Q: What does PBE give for a (0001)-oriented surface of Li2AuP (P63/mmc) (3.9-Å-thick slab)?
A: The average nearest-neighbor distance ⟨dNN⟩ is 2.476 Å, the film thickness measured between the outermost atomic centers is 2.473 Å and the minimum distance between any two atoms is 2.473 Å.

Q: What does PBEsol give for a neutral Ge-site vacancy (V_Ge) in TiGeO4 (P-421m) (24 atoms/cell)?
A: The total magnetic moment per cell is 3.964 μ_B and the maximum atom-resolved spin moment is 0.936 μ_B.

Task: estimate the PBE+D3(BJ) result for a 2D form of ZrSnS2Se2 (Pm) (thickness of 3 layers) (remark: doubtful).
Answer: workfunction 6.0 eV

Q: What does LDA give for a (010)-oriented surface of CaF2 (Pnma) (7.1-Å-thick slab) (remark: doubtful: it includes the strain energy of another functional's geometry)?
A: The surface energy per unit area is 0.9 J m⁻².
Experimentally, CaF2 (fluorite, Fm-3m) has a surface energy of 0.45 J/m² (controlled cleavage).